| Formula | Space group | Case | Method | Remark | Result |
|---|---|---|---|---|---|
| Nb4AlC3 MAX phase | - | P_C defect (site 1 of 2), with 16.7% phosphorus | DFT-LDA | - | near-Fermi-level density of states (DOS, window half-width ≈ 0.4 eV) 0.421 states/eV per atom |
| TaNbW14 | Cmmm, orthorhombic | neutral Ta_W defect (site 4 of 6), simulation box of 32 atoms | r²SCAN | - | near-Fermi-level density of states (DOS, window half-width ≈ 0.4 eV) 0.367 states/eV per atom |
| SbAs2Se6 | C2/c | - | optB86b-vdW | - | near-Fermi-level density of states (DOS, window half-width ≈ 0.4 eV) 0.309 states/eV per atom |
| Hf3Co4Ge2Si2 | Immm, orthorhombic | - | HSE12s | doubtful: the run may have ended in a false, metastable or unconverged electronic or spin state | near-Fermi-level density of states (DOS, window half-width ≈ 0.4 eV) 0.303 states/eV per atom |
| Zr4IrGa | I422 | neutral Zr vacancy, 24-atom cell | HSE | - | near-Fermi-level density of states (DOS, window half-width ≈ 0.4 eV) 0.824 states/eV per atom |
| Hf2TiGe2 | P4/mbm, tetragonal | - | SCAN+rVV10 | - | near-Fermi-level density of states (DOS, window half-width ≈ 0.4 eV) 0.737 states/eV per atom |
| Ni6Sb | P4/mmm, tetragonal | neutral Sb_Ni defect (site 1 of 3), simulation box of 28 atoms | PBEsol+SOC | - | near-Fermi-level density of states (DOS, window half-width ≈ 0.4 eV) 1.354 states/eV per atom; total magnetization of the cell 1.83 μ_B; maximum local spin moment 0.136 μ_B; magnitude of the largest atomic orbital magnetic moment 0.010 μ_B |
| Fe2NiP | P1, triclinic | Mo_Fe defect (next to 7 Fe, 3 Ni and 4 P), substituted fraction x = 1/16 | GGA-PBEsol | doubtful: it relaxed to a cell whose proportions differ from the given one's by over 8% | near-Fermi-level density of states (DOS, window half-width ≈ 0.4 eV) 0.815 states/eV per atom; spin polarization near EF -18.83 %; total magnetization of the cell 26.92 μ_B; maximum local spin moment 2.227 μ_B |
| Ru4IrCo9 | P3m1, trigonal | - | GGA-PBEsol | - | near-Fermi-level density of states (DOS, window half-width ≈ 0.4 eV) 1.097 states/eV per atom; spin polarization near EF -17.53 %; maximum local spin moment 1.693 μ_B |
| RhPb2 | I4/mcm, tetragonal | - | OFR2 | - | near-Fermi-level density of states (DOS, window half-width ≈ 0.4 eV) 0.580 states/eV per atom |
| Ru3Sn2S2 | R-3m, rhombohedral | - | HISS | - | near-Fermi-level density of states (DOS, window half-width ≈ 0.4 eV) 0.599 states/eV per atom |
| Sn2GeSi | P-3m1 | neutral Ge vacancy, 32-atom cell | HSE | - | near-Fermi-level density of states (DOS, window half-width ≈ 0.4 eV) 0.235 states/eV per atom |
| A15 V3Pd | - | Zn_V defect, with 16.7% zinc | rev-vdW-DF2 | - | near-Fermi-level density of states (DOS, window half-width ≈ 0.4 eV) 1.101 states/eV per atom |
| Au5Sn | R32, rhombohedral | Rh_Sn defect, with 25% rhodium | r²SCAN | - | near-Fermi-level density of states (DOS, window half-width ≈ 0.4 eV) 0.366 states/eV per atom |
| Mg14ZrAl | Amm2, orthorhombic | - | HSE | - | near-Fermi-level density of states (DOS, window half-width ≈ 0.4 eV) 0.396 states/eV per atom |
| L12 Pt3Sn | Pm-3m | Ru substituting for Sn, 1 in 8 | HSE | - | near-Fermi-level density of states (DOS, window half-width ≈ 0.4 eV) 0.308 states/eV per atom; spin polarization near EF -15.34 %; maximum local spin moment 3.096 μ_B |
| trirutile WV2O6 | - | Sn_W defect, substituted fraction x = 1/4 | HSE | - | near-Fermi-level density of states (DOS, window half-width ≈ 0.4 eV) 0.004 states/eV per atom; total magnetization of the cell 14 μ_B; maximum local spin moment 1.660 μ_B |
| Ti2CoCu3Al2 | Pm, monoclinic | neutral Vac_Ti defect (next to 4 Al, 6 Cu and 4 Ti), simulation box of 32 atoms | r2SCAN+rVV10 | - | near-Fermi-level density of states (DOS, window half-width ≈ 0.4 eV) 0.595 states/eV per atom |
| TaNbAl2 | P4/mmm, tetragonal | - | GGA-PBEsol | - | near-Fermi-level density of states (DOS, window half-width ≈ 0.4 eV) 0.485 states/eV per atom |
| Ti2PtPd | Cmmm, orthorhombic | Au_Pd defect, substituted fraction x = 1/8 | DFT-LDA | - | near-Fermi-level density of states (DOS, window half-width ≈ 0.4 eV) 1.106 states/eV per atom |
| Ni2Al | Pnma | - | TM | - | near-Fermi-level density of states (DOS, window half-width ≈ 0.4 eV) 0.627 states/eV per atom |
| V4Mo3Co | P4/mmm, tetragonal | Hf_Mo defect (8-fold site), substituted fraction x = 1/12 | r²SCAN | - | near-Fermi-level density of states (DOS, window half-width ≈ 0.4 eV) 0.838 states/eV per atom; spin polarization near EF 18.94 %; total magnetization of the cell 5.118 μ_B; maximum local spin moment 1.449 μ_B |
| NiSe2 (nickel diselenide) | I4_1/amd, tetragonal | Fe_Ni defect, substituted fraction x = 1/8 | HSE | - | near-Fermi-level density of states (DOS, window half-width ≈ 0.4 eV) 0.220 states/eV per atom; spin polarization near EF -29.86 %; total magnetization of the cell 1.182 μ_B; maximum local spin moment 1.489 μ_B |
| hexagonal zirconium monoxide | - | Ag_Zr defect (6-fold site), substituted fraction x = 1/18 | r²SCAN | - | near-Fermi-level density of states (DOS, window half-width ≈ 0.4 eV) 0.247 states/eV per atom |
| CdSe | Fm-3m | Pb substituting for Cd, 1 in 16 | GGA-PBEsol | - | near-Fermi-level density of states (DOS, window half-width ≈ 0.4 eV) 0.307 states/eV per atom |
| Hf4In2BN | P-3m1, trigonal | Zn_In defect, substituted fraction x = 1/8 | GGA-PBEsol | - | near-Fermi-level density of states (DOS, window half-width ≈ 0.4 eV) 0.426 states/eV per atom |
| Ba5V5O14 | P-3m1, trigonal | As_O defect (2-fold site), substituted fraction x = 1/14 | TM | - | near-Fermi-level density of states (DOS, window half-width ≈ 0.4 eV) 0.258 states/eV per atom; spin polarization near EF 78.93 %; total magnetization of the cell 6 μ_B; maximum local spin moment 1.930 μ_B |
| alpha-tin monoxide | P4/nmm, tetragonal | Mo_Sn defect, substituted fraction x = 1/16 | r²SCAN | - | near-Fermi-level density of states (DOS, window half-width ≈ 0.4 eV) 0.078 states/eV per atom; spin polarization near EF 72.18 %; total magnetization of the cell 3.94 μ_B |
| Y3Al2 | P4/mbm, tetragonal | neutral Vac_Y defect (6-fold site), simulation box of 30 atoms | BEEF-vdW | - | near-Fermi-level density of states (DOS, window half-width ≈ 0.4 eV) 1.258 states/eV per atom |
| 1T-vanadium disulfide | P-3m1, trigonal | Fe_V defect, with 25% iron | rVV10 | - | near-Fermi-level density of states (DOS, window half-width ≈ 0.4 eV) 0.463 states/eV per atom; spin polarization near EF 23.27 %; total magnetization of the cell 0.957 μ_B; maximum local spin moment 0.464 μ_B |
| MoCo5 | R-3c | - | r²SCAN | - | near-Fermi-level density of states (DOS, window half-width ≈ 0.4 eV) 0.957 states/eV per atom; spin polarization near EF -48.35 %; maximum local spin moment 1.696 μ_B |
| CaCuIn | P31m | neutral Cu vacancy (next to 3 Ca and 6 In), 27-atom cell | GGA-PBEsol | - | near-Fermi-level density of states (DOS, window half-width ≈ 0.4 eV) 0.562 states/eV per atom |